DFT results

- CdPbSn₂Te₄ [Pmmm]: MS-PBEl formation enthalpy -0.29 eV/atom
- Al₆Co₃PtRh₂ [Amm2]: GGA-PBEsol formation enthalpy -0.80 eV/atom
- GeSi13 [R3m]: DFT-LDA formation enthalpy 0.01 eV/atom
- SSe₄Te₃Ti₂Zr₂ [Pm]: MACE-MPA-0 (machine-learned potential) (remark: doubtful: it includes the strain energy of another functional's geometry) formation enthalpy -1.09 eV/atom
- Ge₂W [Cmcm]: r²SCAN formation enthalpy 0.36 eV/atom
- CoNbGe2 [P4/nmm]: r²SCAN formation enthalpy -0.26 eV/atom
- BrF₆HgP [P1]: rVV10 formation enthalpy -2.10 eV/atom
- GeN₂Sr [P2₁/c]: HSE (remark: doubtful) formation enthalpy -0.56 eV/atom
- BeMg₅S₃Te₃ [Cm]: PET-OMat-S+D3(BJ) (machine-learned potential) formation enthalpy -1.04 eV/atom
- Mg3V2O8 [R-3m]: r²SCAN+D3(BJ)-ATM formation enthalpy -2.84 eV/atom
- As₄B₂In₃P [Imm2]: PET-OMat-S (machine-learned potential) formation enthalpy 0.14 eV/atom
- AgAl₂Au₂Mg [P3̄m1]: PET-MAD-S 1.6 (machine-learned potential) formation enthalpy -0.37 eV/atom
- triclinic BiNbO₄: N12 (remark: doubtful: it includes the strain energy of another functional's geometry) formation enthalpy -2.14 eV/atom
- AuV₈ [I4/mmm]: HSE (remark: doubtful: it includes the strain energy of another functional's geometry) formation enthalpy -0.07 eV/atom
- InO₃Si [P3̄1m]: r²SCAN formation enthalpy -2.17 eV/atom
- Al₅CuNi₂Ti₂ [P4/mbm]: MACE-MPA-0 (machine-learned potential) formation enthalpy -0.44 eV/atom
- MgCo [Fd-3m]: SevenNet-l3i5 (machine-learned potential) formation enthalpy -0.03 eV/atom
- Br₄CaK₂ [C2/m]: HSE formation enthalpy -2.07 eV/atom
- Co₂NiW [I4̄m2]: GGA-PBEsol formation enthalpy -0.06 eV/atom
- Au₈Hf₂Zn [Immm]: HSE (remark: doubtful: it includes the strain energy of another functional's geometry) formation enthalpy -0.35 eV/atom
- AuS₃ThTl [Cmcm]: TM (remark: doubtful: it includes the strain energy of another functional's geometry) formation enthalpy -1.14 eV/atom
- Cu₂HPS₄ [P1]: PET-OMAD-S (machine-learned potential) formation enthalpy -0.28 eV/atom
- AlIn₃ScTe₆Y [C2]: DFT-LDA formation enthalpy -0.72 eV/atom
- Ge₂Pt [Fm3̄m]: TM (remark: doubtful: it includes the strain energy of another functional's geometry) formation enthalpy -0.29 eV/atom